Calculated properties

With LDA, we obtain for hexagonal TiGeC2 [P6_3mc, #186] (+1.6% biaxial strain in the (0001) plane) a lattice constant a of 3.284 Å, a lattice constant c of 10.67 Å, a density of 4.817 g/cm³, a mean distance to the nearest neighbour of 1.999 Å, a shortest distance from C to its first shell of neighbours of 1.993 Å and a longest distance from C to its first shell of neighbours of 2.037 Å.